MACE-MPA-0 (machine-learned potential) predicts that Ta3Ru4Cu [Pmmm] (+4.5% uniaxial strain along [001], other dimensions held) has a lowest optical phonon at the zone centre (negative if imaginary) of 68.72 cm⁻¹.
PBEsol+SOC predicts that orthorhombic Mn1 Pd5 [Cmmm, no. 65] has a net magnetic moment of 0.8 μB per atom.
GGA-PBEsol predicts that SrB2C2 [I4/mcm] has a calculated band gap of 0.3 eV.
r²SCAN predicts that rhombohedral H6 Hg1 Ru1 Sr1 [R3m, no. 160] has a formation energy of -0.2 eV per atom.